DFT results

Within DFT-LDA, triclinic Ag$_{2}$AlInCl$_{8}$ (No. 2) (remark: doubtful) is found to have a directionally averaged hole effective mass (harmonic mean) of 2.021 mₑ.